Simulation summary

1. Mo(110), with half a layer of O in threefold hollows (2×1), surface Mo atom (bonded to O and 10 Mo, and to Cl of the adsorbate; 1.1 Å below the adsorbate-free surface's top heavy atom; one of 2 alike) beside adsorbed atomic Cl, coverage 0.89 per nm²: r2SCAN+rVV10 Mo–O bond length 2.07 angstrom, d_min(Mo–Mo) 2.61 angstrom, maximum bond distance r_max(Mo–Mo) 3.22 angstrom, interatomic distance of the Mo-Cl bond (substrate to adsorbate) 2.65 angstrom